First-principles data

crystal; space group; case; theory; remark; surface energy γ [J m-2]
La2NBi; P4/nmm; (100) surface, 4.8 Å film; HSE06; doubtful: it includes the strain energy of another functional's geometry; 0.71
(010)-oriented Ti₂HgBr₄ surface; C2/m, No. 12; thickness t = 6.9 Å; PBEsol; -; 0.29